{"compound": "Sc6Sb2As3Te", "space_group": "C2/m", "method": "DFT-r2SCAN", "shear modulus [GPa]": 51.8, "modulus of elasticity in tension [GPa]": 128, "negative ratio of transverse to axial strain": 0.24, "mass density [g/cm3]": 5.24, "bulk modulus B [GPa]": 80.5, "Ranganathan–Ostoja-Starzewski anisotropy index": 0.49}